formula & case & functional & remark & avg. energy of the Hf d level in the CB (vs. VBM) [eV] & onset of the Hf d band within the conduction band, measured from the valence band top [eV] & maximum energy of the Hf d band within the conduction band (VBM = 0) [eV] & electron filling of the hafnium d level resonant with the conduction band [%] & fraction of the conduction-band Hf d level localized on Hf [%] \\
\hline
MgZnO2 (Pmc21) with Hf on 12.5% of the Zn sites (2.6×10²¹ cm⁻³) & ordered alloy, periodic array of neutral dopants, at the undoped r2SCAN lattice, no spin-orbit coupling & HSE06 on r²SCAN geometries & not checked against measurements; the host is distorted throughout the cell & 7.75 & 7.05 & 8.77 & 0.0 & 52 \\